{"compound": "diamond (C)", "system": "Au_C center, spin-polarized, total moment 3 μB at charge state 0 and 2 μB at charge state -1", "method": "r2SCAN", "remark": "such values missed their lab check", "Franck–Condon relaxation energy in charge state 0 after a vertical transition from charge state -1 [eV]": 0.18, "dimensionless Huang–Rhys coupling constant S for the defect relaxing in charge state 0 from its charge -1 geometry": 6.2, "accepting-mode phonon energy ħΩ for charge state 0, along the 0/-1 configuration coordinate [meV]": 30, "Franck–Condon relaxation energy in charge state -1 after a vertical transition from charge state 0 [eV]": 0.14, "dimensionless Huang–Rhys coupling constant S for the defect relaxing in charge state -1 from its charge 0 geometry": 5.1, "accepting-mode phonon energy ħΩ for charge state -1, along the 0/-1 configuration coordinate [meV]": 28}
{"compound": "(001)-oriented monoclinic HfO2 on amorphous SiO2", "system": "O atom (bonded to 4 Hf at 2.07 to 2.35 Å; 2.6 Å from the defect's centre; 2.4 Å into the monoclinic HfO2 from the interface) at an O vacancy (charge +2; 3.5 Å into the monoclinic HfO2 from the interface) in a stack", "method": "r2SCAN ΔSCF on HSE06 geometries", "remark": "atoms' shifts narrowly missed their lab check; one small model of the interface; atoms move off their sites; the defect has rebonded away from its first site", "O 1s core-level shift relative to the mean binding energy inside the defect-free monoclinic HfO2 [eV]": 1.19}
{"compound": "bare Ir(111)", "system": "band of the rock of CH3 bonded to N (the 3rd highest in wavenumber of 3 such; one mode per cell) at the reacting site before the step NMe2* + H* → HNMe2 (earlier: HNMe2 dissociates at a bond to H), 1.0 nm² cell", "method": "PBEsol", "remark": "not checked against measurements", "IR intensity per cell with the field normal to the surface [km/mol]": 0.0}
{"compound": "the third intermediate in the aqueous cleavage of the Si-O bond of SiF3-OSiH3 (a cluster model of SiO2) by acid hydrolysis with H3O⁺", "system": "6 further explicit waters, etchant at 1 mol/L, associative path; at this point: adduct", "method": "ωB97M-V/SMD//B3LYP-D4", "Wiberg bond order (WBO) of the silicon–oxygen bond to the leaving group": 0.42, "charge of the central Si in Knizia's intrinsic atomic orbital scheme [e]": 2.03, "IAO-derived partial atomic charge on the O being displaced [e]": -0.87}
{"compound": "Fe_3 cluster adsorbed on a freestanding MoS2 monolayer with a top-side S vacancy concentration of 1/16", "system": "energetically best mounded or standing shape", "method": "r2SCAN+rVV10", "minimum intra-cluster Fe-Fe bond length [Å]": 2.19, "distance to the nearest surface S atom [Å]": 2.29, "sum of the Bader charges of the cluster atoms [e]": 0.76, "cluster net spin magnetic moment from Hirshfeld analysis [Bohr magnetons]": 9.0, "cluster–support adhesion energy, E_adh (gas-phase cluster fixed in the adsorbed geometry as reference, positive for binding) [eV]": 5.11}
{"compound": "pristine TiN(100)", "system": "B atom (in B2H5; bonded to 3 H and B, and to Ti of the surface) of the adsorbed product of the step B2H6 → H* + B2H5* (B2H6 dissociates at its B-H bond), surface concentration Γ = 0.86 nm⁻²", "method": "r2SCAN+rVV10", "remark": "the product may have lower forms", "minimum B–H bond length [Å]": 1.24, "largest bond length d(B–H) [Å]": 1.32, "bond length d(B-B) [Å]": 1.75, "B(adsorbate)-Ti(surface) bond distance [Å]": 2.32, "z − z(top heavy atom of the adsorbate-free surface) [Å]": 2.1}
{"compound": "aqueous conversion of [Ti(C2H3O2)(H2O)5]²⁺ (pentagonal bipyramidal, doublet, ligand bound by 2 carboxyl O) to [Ti(C2H4O2)(OH)(H2O)4]²⁺ (octahedral, doublet, ligand bound by 1 carboxyl O, protonated at carboxyl O)", "system": "balanced by liquid water; ligand, in any protonation state: acetate", "method": "ωB97M-V/SMD//B3LYP-D4 with no outer waters", "remark": "not checked against measurements", "standard Gibbs energy difference (products − reactants) at 25 °C [kJ/mol]": 17.1}
{"compound": "reaction HfCpCl3* → HfCpCl2* + Cl* on Hf/N-terminated HfN(100)", "method": "harmonic transition-state theory on RPBE//rev-vdW-DF2", "log10 k_fwd (s⁻¹) at 200 °C": 9.5, "log10 k_fwd (s⁻¹) at 300 °C": 10.0, "log10 k_fwd (s⁻¹) at 400 °C": 10.4, "log10 k_b (s⁻¹ per site, unit coverages) at 300 °C": 5.3, "log10 γ at 300 °C, γ = reaction probability per gas-surface collision": 0.0}
{"compound": "monoclinic ZrO2", "space_group": "P2_1/c", "system": "C_O–Ge_Zr complex, charge-state-specific ground-state geometry", "method": "DD-r2SCAN", "remark": "not checked against measurements", "lowest principal value of the force dipole tensor at defect charge q = +2, Fermi level at the top of the valence band (positive when it dilates the crystal) [eV]": -5.8, "intermediate principal value of the elastic dipole tensor (positive = expansive) for charge state +2, Fermi level at the VBM [eV]": 14.1, "largest principal value of the elastic dipole tensor in charge state +2 with the Fermi level at the VBM (positive for lattice expansion) [eV]": 16.5}
{"compound": "anatase TiO2", "space_group": "I41/amd", "system": "Zn on Ti's site, net spin 2 μB at charge +2 and 1 μB at charge +1", "method": "HISS", "remark": "the same atoms are lower as another defect; from an extrapolated curve; such barriers missed their lab check, and real ones can be far lower", "Marcus activation energy for electron capture by the defect in charge state +2 [eV]": 0.49}
{"compound": "aminated monoclinic HfO2(001), with 3.8 bridging NH2 and 3.8 bridging OH per nm²", "system": "reaction N-H* + MoO2Cl2 → N-MoO2Cl* + HCl (first ligand exchange), 1.06 nm² slab cell", "method": "RPBE//r2SCAN+rVV10", "remark": "r2SCAN+rVV10 missed its lab check on barriers; a higher saddle may lie on the way; a lower path may exist; the path ends above the lowest product, and the step's own rise may be far lower", "overall barrier height, largest energy difference between any state and a later, higher one, counting desorption [eV]": 1.25}
{"compound": "gas-phase abstraction TiCpCl3 + GeH3 → TiCpCl2 + GeH3Cl", "method": "PW6B95-D3(BJ)//ωB97X-D3(BJ)", "remark": "the same calculation in ωB97M-V missed its lab check on activation energies", "enthalpy of activation at 298 K (doublet pathway, from separated reactants) [kJ/mol]": -9.0}
{"compound": "α-cristobalite SiO2(101) surface with 4.9 single silanol groups per nm²", "system": "band of the O-H stretch of hydrogen-bonded OH bonded to Si (2 modes per cell) at the reacting site before the step Hf-O-H* + TiCl4 → Hf-O-TiCl3* + HCl (earlier: HfCl4 binds at O-H and loses Cl as HCl, then H2O replaces the grafted group's Cl with OH, releasing HCl (three times)), lateral cell size 1.6 nm²", "method": "PBEsol", "mean length of the bonds involved in the stretch [Å]": 1.004}
{"compound": "PtO(MeCp) adsorbed on Pt(111)", "method": "optB88-vdW//rev-vdW-DF2", "remark": "the same calculation in rev-vdW-DF2 missed its lab check; an adsorbate's ring lies on the surface, and has nearly left its metal", "ΔE_f [Pt(s), CH4(g), H2O(g), H2(g) reference] [eV]": 6.79}
{"compound": "amorphous Ga-Zn oxide (Ga:Zn = 2:1)", "system": "Zn atom (bonded to 4 O; 3.93 Å from the defect) at interstitial H (charge -1; as a hydroxyl; nearest metals Zn at 2.3 Å, Ga at 2.4 Å, Ga at 2.5 Å, Ga at 2.7 Å and Ga at 2.8 Å)", "method": "r2SCAN", "remark": "not checked against measurements; a learned potential made the glass; metals trap two of the electrons; includes a lasting rearrangement of the glass; without the cell's charged background, about 0.2 eV higher per unit of positive charge; with the core hole its sign may differ", "initial-state Zn 1s core-level binding energy shift relative to the Zn average in the defect-free film [eV]": 0.48, "initial-state Zn 1s core-level shift (CLS) from the same atom's binding energy in the pristine structure [eV]": -0.11}
{"compound": "SiOₓ (amorphous, x = 1.5, cell formula Si44O66)", "system": "reaction Si-O + NH3 → Si-NH2 + H-O of one molecule with one Si-O bond, at a typical bond of length 1.62 Å, where the Si under attack has 3 O and 1 Si neighbors and the departing O has 2 Si, at 150° to the bond", "method": "r2SCAN on r2SCAN+rVV10 geometries", "remark": "not checked against measurements; the glass is a bond-switching model", "energy of the pre-reaction complex relative to the gas-phase molecule and the bare glass [eV]": -0.30}